* C13H16Ru (space group P-1): r2SCAN+rVV10 shifted to the HSE06 gap onset of direct absorption at 1 per μm 4.26 eV, calculated onset above band gap 0.07 eV, onset of direct absorption at 10 per μm 4.64 eV, direct absorption at 589 nm 0.00 per μm, efficiency of an ideal solar cell 0.5 μm thick by direct absorption 0.0 %
* Na3GaRh2O6 (space group C2/m): r2SCAN shifted to the HSE06 gap onset of direct absorption at 1 per μm 3.86 eV, calculated onset above band gap 0.10 eV, onset of direct absorption at 10 per μm 4.34 eV, direct absorption at 589 nm 0.00 per μm, efficiency of an ideal solar cell 0.5 μm thick by direct absorption 0.2 %
* C14H14Br4O5 (space group P-1): r2SCAN+rVV10 shifted to the HSE06 gap onset of direct absorption at 1 per μm 4.60 eV, calculated onset above band gap 0.04 eV, onset of direct absorption at 10 per μm 4.70 eV, direct absorption at 589 nm 0.00 per μm, efficiency of an ideal solar cell 0.5 μm thick by direct absorption 0.0 %
* Rb3Mg2MnCl9 (space group P-3m1): r2SCAN+U+rVV10 shifted to the HSE06 gap onset of direct absorption at 1 per μm 5.84 eV, calculated onset above band gap 0.52 eV, onset of direct absorption at 10 per μm 6.31 eV, direct absorption at 589 nm 0.00 per μm, efficiency of an ideal solar cell 0.5 μm thick by direct absorption 0.0 %
* Na3Sc2AlO6 (space group C2/m): r2SCAN shifted to the HSE06 gap onset of direct absorption at 1 per μm 6.51 eV, calculated onset above band gap 0.38 eV, onset of direct absorption at 10 per μm 6.75 eV, direct absorption at 589 nm 0.00 per μm, efficiency of an ideal solar cell 0.5 μm thick by direct absorption 0.0 %
* Cs2HfO3 (space group Cmcm): r2SCAN shifted to the HSE06 gap onset of direct absorption at 1 per μm 5.69 eV, calculated onset above band gap 0.25 eV, onset of direct absorption at 10 per μm 6.28 eV, direct absorption at 589 nm 0.00 per μm, efficiency of an ideal solar cell 0.5 μm thick by direct absorption 0.0 %
* C19H18FNO (space group P21): r2SCAN+rVV10 shifted to the HSE06 gap onset of direct absorption at 1 per μm 4.36 eV, calculated onset above band gap 0.00 eV, onset of direct absorption at 10 per μm 4.38 eV, direct absorption at 589 nm 0.00 per μm, efficiency of an ideal solar cell 0.5 μm thick by direct absorption 0.0 %
* FrNiCl3 (space group P63/mmc): r2SCAN+U+rVV10 shifted to the HSE06 gap onset of direct absorption at 1 per μm 4.62 eV, calculated onset above band gap 0.14 eV, onset of direct absorption at 10 per μm 5.04 eV, direct absorption at 589 nm 0.00 per μm, efficiency of an ideal solar cell 0.5 μm thick by direct absorption 0.0 %
* SrCO3 (space group C2/m): r2SCAN shifted to the HSE06 gap onset of direct absorption at 1 per μm 7.39 eV, calculated onset above band gap 1.19 eV, onset of direct absorption at 10 per μm 7.98 eV, direct absorption at 589 nm 0.00 per μm, efficiency of an ideal solar cell 0.5 μm thick by direct absorption 0.0 %
* Ni(UO2)2(PO4)2·12H2O (space group P-1): r2SCAN+U+rVV10 shifted to the HSE06 gap onset of direct absorption at 1 per μm 4.94 eV, calculated onset above band gap 0.71 eV, onset of direct absorption at 10 per μm 5.16 eV, direct absorption at 589 nm 0.00 per μm, efficiency of an ideal solar cell 0.5 μm thick by direct absorption 0.0 %
* BaMg30NiO32 (space group P4/mmm): r2SCAN+U shifted to the HSE06 gap onset of direct absorption at 1 per μm 5.28 eV, calculated onset above band gap 0.56 eV, onset of direct absorption at 10 per μm 6.61 eV, direct absorption at 589 nm 0.00 per μm, efficiency of an ideal solar cell 0.5 μm thick by direct absorption 0.0 %
* Cr2Ta2O11 (space group R-3m): r2SCAN+rVV10 shifted to the HSE06 gap onset of direct absorption at 1 per μm 3.22 eV, calculated onset above band gap 0.04 eV, onset of direct absorption at 10 per μm 3.81 eV, direct absorption at 589 nm 0.00 per μm, efficiency of an ideal solar cell 0.5 μm thick by direct absorption 2.6 %
* Ba3MoO6 (space group C2/m): r2SCAN shifted to the HSE06 gap onset of direct absorption at 1 per μm 3.88 eV, calculated onset above band gap 0.57 eV, onset of direct absorption at 10 per μm 4.21 eV, direct absorption at 589 nm 0.00 per μm, efficiency of an ideal solar cell 0.5 μm thick by direct absorption 0.2 %
* Ni2CoBr6 (space group C2/m): r2SCAN+U+rVV10 shifted to the HSE06 gap onset of direct absorption at 1 per μm 3.73 eV, calculated onset above band gap 0.31 eV, onset of direct absorption at 10 per μm 3.92 eV, direct absorption at 589 nm 0.00 per μm, efficiency of an ideal solar cell 0.5 μm thick by direct absorption 0.7 %
* LiYGe2O6 (space group C2/c): r2SCAN shifted to the HSE06 gap onset of direct absorption at 1 per μm 5.75 eV, calculated onset above band gap 0.16 eV, onset of direct absorption at 10 per μm 6.45 eV, direct absorption at 589 nm 0.00 per μm, efficiency of an ideal solar cell 0.5 μm thick by direct absorption 0.0 %
* YInGa2Br6 (space group R3): r2SCAN+rVV10 shifted to the HSE06 gap onset of direct absorption at 1 per μm 3.66 eV, calculated onset above band gap 0.06 eV, onset of direct absorption at 10 per μm 3.85 eV, direct absorption at 589 nm 0.00 per μm, efficiency of an ideal solar cell 0.5 μm thick by direct absorption 0.7 %
* EuYF5 (space group C2/c): r2SCAN shifted to the HSE06 gap onset of direct absorption at 1 per μm 3.87 eV, calculated onset above band gap 0.22 eV, onset of direct absorption at 10 per μm 4.27 eV, direct absorption at 589 nm 0.00 per μm, efficiency of an ideal solar cell 0.5 μm thick by direct absorption 0.2 %
* C2H10O3S (space group P21/c): r2SCAN+rVV10 shifted to the HSE06 gap onset of direct absorption at 1 per μm 6.59 eV, calculated onset above band gap 0.17 eV, onset of direct absorption at 10 per μm 6.79 eV, direct absorption at 589 nm 0.00 per μm, efficiency of an ideal solar cell 0.5 μm thick by direct absorption 0.0 %
* SbBrO2F6 (space group P2/c): r2SCAN+rVV10 shifted to the HSE06 gap onset of direct absorption at 1 per μm 3.78 eV, calculated onset above band gap 0.03 eV, onset of direct absorption at 10 per μm 4.23 eV, direct absorption at 589 nm 0.00 per μm, efficiency of an ideal solar cell 0.5 μm thick by direct absorption 0.3 %
* MgFeGaO4 (space group Imma): r2SCAN+U shifted to the HSE06 gap onset of direct absorption at 1 per μm 3.93 eV, calculated onset above band gap 0.80 eV, onset of direct absorption at 10 per μm 4.27 eV, direct absorption at 589 nm 0.00 per μm, efficiency of an ideal solar cell 0.5 μm thick by direct absorption 0.4 %
* Ba2La4CuPtO10 (space group Cmmm): r2SCAN shifted to the HSE06 gap onset of direct absorption at 1 per μm 3.38 eV, calculated onset above band gap 0.04 eV, onset of direct absorption at 10 per μm 5.04 eV, direct absorption at 589 nm 0.00 per μm, efficiency of an ideal solar cell 0.5 μm thick by direct absorption 1.6 %
* Rb2NaFeO3 (space group Cmme): r2SCAN+U shifted to the HSE06 gap onset of direct absorption at 1 per μm 4.26 eV, calculated onset above band gap 0.16 eV, onset of direct absorption at 10 per μm 4.40 eV, direct absorption at 589 nm 0.00 per μm, efficiency of an ideal solar cell 0.5 μm thick by direct absorption 0.0 %
* C16H10Fe4O12S4 (space group P-1): r2SCAN+rVV10 shifted to the HSE06 gap onset of direct absorption at 1 per μm 3.30 eV, calculated onset above band gap 0.01 eV, onset of direct absorption at 10 per μm 3.30 eV, direct absorption at 589 nm 0.00 per μm, efficiency of an ideal solar cell 0.5 μm thick by direct absorption 1.3 %
* CsCm2Ti2NbO10 (space group Cm): r2SCAN shifted to the HSE06 gap onset of direct absorption at 1 per μm 4.29 eV, calculated onset above band gap 1.16 eV, onset of direct absorption at 10 per μm 4.95 eV, direct absorption at 589 nm 0.00 per μm, efficiency of an ideal solar cell 0.5 μm thick by direct absorption 0.6 %
* RbYMnWO6 (space group P21): r2SCAN+U shifted to the HSE06 gap onset of direct absorption at 1 per μm 3.56 eV, calculated onset above band gap 0.13 eV, onset of direct absorption at 10 per μm 3.75 eV, direct absorption at 589 nm 0.00 per μm, efficiency of an ideal solar cell 0.5 μm thick by direct absorption 1.0 %
* 2H delafossite silver cobalt oxide: r2SCAN+U shifted to the HSE06 gap onset of direct absorption at 1 per μm 3.52 eV, calculated onset above band gap 0.77 eV, onset of direct absorption at 10 per μm 3.66 eV, direct absorption at 589 nm 0.00 per μm, efficiency of an ideal solar cell 0.5 μm thick by direct absorption 0.9 %
* C6H4Br2O2S (space group Cc): r2SCAN+rVV10 shifted to the HSE06 gap onset of direct absorption at 1 per μm 4.16 eV, calculated onset above band gap 0.17 eV, onset of direct absorption at 10 per μm 4.34 eV, direct absorption at 589 nm 0.00 per μm, efficiency of an ideal solar cell 0.5 μm thick by direct absorption 0.0 %
* Lu5Y11O24 (space group P1): r2SCAN shifted to the HSE06 gap onset of direct absorption at 1 per μm 5.67 eV, calculated onset above band gap 0.09 eV, onset of direct absorption at 10 per μm 6.52 eV, direct absorption at 589 nm 0.00 per μm, efficiency of an ideal solar cell 0.5 μm thick by direct absorption 0.0 %
* RbMnF4 (space group P21/c): r2SCAN+U shifted to the HSE06 gap onset of direct absorption at 1 per μm 3.78 eV, calculated onset above band gap 0.02 eV, onset of direct absorption at 10 per μm 3.83 eV, direct absorption at 589 nm 0.00 per μm, efficiency of an ideal solar cell 0.5 μm thick by direct absorption 0.3 %
* Ba2AtBrF2 (space group P4mm): r2SCAN shifted to the HSE06 gap + spin-orbit coupling onset of direct absorption at 1 per μm 4.50 eV, calculated onset above band gap 0.26 eV, onset of direct absorption at 10 per μm 5.27 eV, direct absorption at 589 nm 0.00 per μm, efficiency of an ideal solar cell 0.5 μm thick by direct absorption 0.0 %
* Ba2InO3I (space group P4/nmm): r2SCAN+rVV10 shifted to the HSE06 gap onset of direct absorption at 1 per μm 3.18 eV, calculated onset above band gap 0.20 eV, onset of direct absorption at 10 per μm 4.36 eV, direct absorption at 589 nm 0.00 per μm, efficiency of an ideal solar cell 0.5 μm thick by direct absorption 3.5 %
* Ba7Sc6Al2O19 (space group P63/mmc): r2SCAN shifted to the HSE06 gap onset of direct absorption at 1 per μm 4.26 eV, calculated onset above band gap 0.44 eV, onset of direct absorption at 10 per μm 5.53 eV, direct absorption at 589 nm 0.00 per μm, efficiency of an ideal solar cell 0.5 μm thick by direct absorption 0.0 %